{"compound": "lone Au adatom on 1.5% biaxially compressed Cu(111)", "method": "RPBE", "remark": "the same calculation in r2SCAN+rVV10 missed its lab check on metal adatoms", "adsorption energy from the free atom (negative if bound) [eV]": -2.383}
{"compound": "a single Pb adatom on Nb(110)", "method": "r2SCAN+rVV10", "remark": "this method missed its lab check on metal adatoms", "adsorption energy from the free atom (negative if bound) [eV]": -3.825}
{"compound": "isolated C adatom on a 1T-ZrS2 monolayer", "method": "r2SCAN+rVV10", "remark": "not checked against measurements; the adatom is metastable, as it's lower once it enters or rearranges the surface", "adsorption energy from the free atom (negative if bound) [eV]": -3.869}
{"compound": "Fe₁ on the siloxane-bridged α-quartz SiO2(0001) surface", "method": "rev-vdW-DF2", "remark": "the same calculation in r2SCAN+rVV10 missed its lab check on metal adatoms", "adsorption energy from the free atom (negative if bound) [eV]": -0.194}
{"compound": "lone Ag adatom on 3% biaxially compressed Ti(0001)", "method": "RPBE", "remark": "the same calculation in r2SCAN+rVV10 missed its lab check on metal adatoms; the program warned about an electronic state; the clean slab's structure differs between functionals", "adsorption energy from the free atom (negative if bound) [eV]": -2.438}
{"compound": "isolated W adatom on Rh(111) covered with 0.25 ML of O", "method": "PBEsol", "remark": "the same calculation in r2SCAN+rVV10 missed its lab check on metal adatoms; a lower site may have been missed; the adatom is metastable, as it's lower once it enters or rearranges the surface; the added element's arrangement is assumed", "adsorption energy from the free atom (negative if bound) [eV]": -5.979}
{"compound": "a single Pd adatom on bare wurtzite ZnO(10-10)", "method": "rev-vdW-DF2", "remark": "the same calculation in r2SCAN+rVV10 missed its lab check on metal adatoms", "adsorption energy from the free atom (negative if bound) [eV]": -1.958}
{"compound": "isolated Sb adatom on the bare GaN(10-10) surface", "method": "HSE06+D3(BJ)//r2SCAN+rVV10", "remark": "not checked against measurements", "adsorption energy from the free atom (negative if bound) [eV]": -2.511}
{"compound": "isolated Zn atom on TiN(111) capped with a complete layer of F on the lattice sites of the next N layer", "method": "rev-vdW-DF2", "remark": "the same calculation in r2SCAN+rVV10 missed its lab check on metal adatoms; an idealized termination", "adsorption energy from the free atom (negative if bound) [eV]": -0.103}
{"compound": "isolated Co adatom on 2 ML of pseudomorphic Ag on Mo(110)", "method": "r2SCAN+rVV10", "remark": "this method missed its lab check on metal adatoms; a lower site may have been missed; the added element's arrangement is assumed", "adsorption energy from the free atom (negative if bound) [eV]": -2.906}
{"compound": "a single Ag adatom on Ir(111) under 3% of biaxial tension", "method": "r2SCAN+rVV10", "remark": "this method missed its lab check on metal adatoms; the program warned about an electronic state", "adsorption energy from the free atom (negative if bound) [eV]": -3.073}
{"compound": "isolated Os adatom on the bare MgO(100) surface", "method": "PBEsol", "remark": "the same calculation in r2SCAN+rVV10 missed its lab check on metal adatoms; functionals disagree on its spin", "adsorption energy from the free atom (negative if bound) [eV]": -2.005}